At the PBEsol level, Pb3HfTi2O9 in No. 99 shows a ρ_calc of 8.893 g cm⁻³, a nearest-neighbor distance averaged over all atoms of 2.047 Å, an a of 3.959 Å, a cell parameter along the c axis of 12.39 Å and a mean Hf-site bond distance (CN = 5) of 2.013 Å.

At the PBEsol level, BiFeO3 in P4mm (remark: not the ground state) shows a ρ_calc of 7.927 g cm⁻³, a nearest-neighbor distance averaged over all atoms of 1.980 Å, an a of 3.698 Å, a cell parameter along the c axis of 4.792 Å and a mean Fe-site bond distance (CN = 6) of 2.122 Å. Experiment gives BiFeO3 (R3c) a density of 8.4 g/cm³.

At the r2SCAN+rVV10 level, In2Ga2SSe3 in P3m1 (-3% biaxial strain in the (0001) plane, other dimensions held) shows a computed bandgap energy of 1.4 eV.

At the PBE level, rutile germanium oxide in No. 136 ((001)-plane biaxial strain: -0.5%) shows an average electron effective mass of 0.23 m_0.

At the PBEsol level, CoCu3Al3 in No. 44 ((100)-plane biaxial strain: +0.75%) shows an a of 2.757 Å, a unit-cell edge length b of 3.446 Å, a cell parameter along the c axis of 18.34 Å, a ρ_calc of 6.299 g cm⁻³, a nearest-neighbor distance averaged over all atoms of 2.484 Å and a shortest Co–neighbor distance in the first coordination shell of 2.415 Å.

According to PBEsol, In2PAs in No. 160 (remark: without LO-TO splitting) has a maximum zone-center phonon frequency (no LO-TO splitting) of 303 cm-1.

According to LDA, rock-salt magnesium selenide in No. 225 has an average electron effective mass of 0.28 m_0.

According to PBE, an atomically thin sheet of WMoS4 has a frequency of the lowest Γ-point optical mode (negative values denote imaginary frequencies) of 141.2 cm-1.

At the SevenNet-0 (machine-learned potential) level, Fe2Co3Pt3 in No. 115 shows a C44 of 52.30 GPa.

According to HSE06, Ba2ZrPbO6 in P4/mmm has a computed minimum direct band gap of 3.333 eV.

According to PBEsol, chalcopyrite CuGaSe2 in I-42d (at 6 GPa) has a frequency of the lowest Γ-point optical mode (negative values denote imaginary frequencies) of 49.60 cm-1.

At the MACE-MPA-0+D3(BJ) (machine-learned potential) level, Li2TaPO6 in No. 83 (at a pressure of 2 GPa) shows a frequency of the lowest Γ-point optical mode (negative values denote imaginary frequencies) of -500.1 cm-1.